crystal & case & theory & remark & energy change on moving the solute from a substitutional site in bulk RuAl to the most stable segregation site [eV] \\
\hline
S→Al substitution (S in place of Al) at the Σ3 (112)[11̄0] symmetric tilt GB in CsCl-structure RuAl & areal solute density 1/0.87 nm⁻² & RPBE & not checked against measurements & -0.33 \\